Computed values

Mg3ZnO4 (space group C2/m, #12); r²SCAN; minimum first-shell coordination distance d_min of Mg: 2.091 Å; first-shell Mg bond distance (max.): 2.107 Å